First-principles data

Al2Ga2NAs3 (C2); GFN1-xTB (tight binding); Ga<sub>4</sub>NAs<sub>3</sub>–Al<sub>4</sub>NAs<sub>3</sub> mixing energy (I-42m endmembers as reference): -40.55 meV/atom